Task: estimate the DFT-r2SCAN result for InBe2Si2N5 [P21, No. 4].
Answer: mean atomic volume 9.3 Å3/atom

Task: estimate the DFT-r2SCAN result for Mo2Zn3N4 [R-3m, No. 166].
Answer: formation enthalpy -0.31 eV atom⁻¹

Q: What does r2SCAN+rVV10 give for Nb2Sn2O5 [Immm, No. 71]?
A: The mass per unit volume is 4.83 g/cm³, the E_hull (compound itself excluded from the hull) is 278 meV per atom, the atomization energy per atom is 5.86 eV atom⁻¹ and the density of states at the Fermi level is 0.29 per eV per atom.

Q: What does DFT-r2SCAN give for the Ti3NaN4 (01-18) surface [R-3m, No. 166]?
A: The surface energy γ is 1.14 J/m2.

Task: estimate the r2SCAN+rVV10 result for Bi2SbTe5 [R3m, No. 160].
Answer: magnetization M 0.00 Bohr magnetons per atom

Task: estimate the DFT-r2SCAN result for RuAgO3 [R-3, No. 148].
Answer: mean atomic volume 12.7 Å3/atom

Task: estimate the r2SCAN+rVV10 result for Si2CO6 [I41/amd, No. 141].
Answer: magnetization M 0.00 Bohr magnetons per atom

Task: estimate the PET-OMat, harmonic, on a structure that the potential relaxed and DFT didn't result for Ru3O4 [P2/m, No. 10].
Answer: lowest zone-center optical phonon frequency (MLIP, imaginary shown as negative) 19 cm-1, maximum phonon frequency at Γ from a machine-learned interatomic potential (no NAC) 673 cm-1, MLIP-predicted frequency of the softest cell-doubling mode (negative for an unstable mode) -107 cm-1, largest imaginary phonon frequency from a machine-learning potential (given as negative, 0 if none) -107 cm-1 and MLIP maximum phonon frequency 674 cm-1

Task: estimate the r2SCAN+rVV10 result for HgAlSiSb3 [C2221].
Answer: mass per unit volume 5.83 g/cm³, E_hull (compound itself excluded from the hull) 97 meV per atom and atomization energy per atom 2.93 eV atom⁻¹

Task: estimate the r2SCAN+U result for Co(IO3)4 [P21].
Answer: modulus of rigidity 16 GPa and Young's modulus 40 GPa

Q: What does DFT-HSE06 give for BPO4 [F-43m, No. 216]?
A: The theoretical minimum direct band gap is 7.74 eV and the mass per unit volume is 2.22 g/cm³.
Experiment gives BPO4 (tetragonal, I-4) a density of 2.807 g/cm³ (X-ray density, hydrothermally grown).

Q: What does DFT-r2SCAN give for Fe2SiO4 [I-42d, No. 122]?
A: The mass per unit volume is 4.13 g/cm³, the E_hull (compound itself excluded from the hull) is 124 meV per atom and the atomization energy per atom is 5.61 eV atom⁻¹.
Experimentally, Fe2SiO4 (fayalite (olivine type), Pnma) has a density of 4.3928 g/cm³ (298 K, X-ray density, X-ray diffraction).

Task: estimate the DFT-r2SCAN result for In2CuGeO6 [C2/c, No. 15].
Answer: largest local moment 0.68 μB, magnetization 0.00 T and energy gain of the FM state over the most stable alternative spin configuration -1 meV per magnetic atom

Q: What does DFT-r2SCAN give for In4BaNa15O9F11 [Cm, No. 8]?
A: The formation enthalpy is -2.49 eV atom⁻¹.

Task: estimate the DFT-r2SCAN result for Al2Ru3Fe [P-3m1, No. 164].
Answer: largest local moment 2.97 μB, magnetization 0.00 T, magnitude of the spin polarisation of the Fermi-level density of states 0.00 % and energy gain of the FM state over the most stable alternative spin configuration -48 meV per magnetic atom

Q: What does DFT-r2SCAN give for LiTcO4 [F-43m]?
A: The theoretical band-gap energy is 4.04 eV.

Task: estimate the DFT-r2SCAN result for the (112) surface of Sm5Fe2Ga [I4/mcm] (remark: perhaps lowered by a distortion).
Answer: surface energy γ 1.03 J/m2

Task: estimate the r2SCAN+rVV10 result for FeNi2Se3 [Pmmn, No. 59].
Answer: largest local moment 3.00 μB, magnetization 0.00 T, magnitude of the spin polarisation of the Fermi-level density of states 0.00 % and energy gain of the FM state over the most stable alternative spin configuration -49 meV per magnetic atom

Q: What does DFT-r2SCAN give for Mg2ScSi2 [C2/m, No. 12]?
A: The mean atomic volume is 20.7 Å3/atom.

Q: What does DFT-r2SCAN give for the Ga2RuNi6Mn3Sc6 (11-2) surface [C2/m, No. 12]?
A: The surface energy γ is 1.90 J/m2.

Q: What does r2SCAN+rVV10 give for GeBPO5 [P1]?
A: The magnetization M is 0.00 Bohr magnetons per atom.

Q: What does DFT-r2SCAN give for HfSc2Si [I41, No. 80]?
A: The magnetization M is 0.00 Bohr magnetons per atom.

Q: What does DFT-r2SCAN give for ScZn3N3 [R-3, No. 148]?
A: The mass per unit volume is 5.83 g/cm³, the E_hull (compound itself excluded from the hull) is 104 meV per atom and the atomization energy per atom is 3.80 eV atom⁻¹.

Task: estimate the r2SCAN+U result for Be4Co3Al5O16 [Pm].
Answer: mean atomic volume 8.1 Å3/atom

Q: What does DFT-r2SCAN give for Nb2NiN3 [P63/mcm, No. 193] (remark: the magnetic order is undecided)?
A: The magnetization M is 0.33 Bohr magnetons per atom.

Task: estimate the DFT-r2SCAN result for Zr5Pb3O [P63/mcm].
Answer: mean atomic volume 20.5 Å3/atom

Q: What does r2SCAN+rVV10 give for the Zr2P4O11F6 (100) surface [C2/m, No. 12]?
A: The ionization potential is 8.14 eV.

Task: estimate the PBEsol+DMFT at 600 K with a fixed double counting result for SnPdCoHf [F-43m, No. 216] (double counting: fixed, bands: pbesol, kelvin: 600).
Answer: relative DMFT spectral weight of the magnetic ions at the poorer gap edge (taken as 0 for no gap or a gap set by a wide band) 0.00 %

Task: estimate the DFT-r2SCAN result for Pd5CoSi2 [P21/m, No. 11] (remark: the magnetic order is undecided).
Answer: largest local moment 1.75 μB, magnetization 0.18 T and magnitude of the spin polarisation of the Fermi-level density of states 2 %

Q: What does r2SCAN+U give for Fe2O(PO4) [I41/amd]?
A: The formation enthalpy is -2.07 eV atom⁻¹.

Q: What does DFT-r2SCAN give for Re3Ge [Pm-3n, No. 223]?
A: The mean atomic volume is 14.7 Å3/atom.

Task: estimate the DFT-r2SCAN result for HfInZnN3 [P63mc, No. 186].
Answer: formation enthalpy -0.62 eV atom⁻¹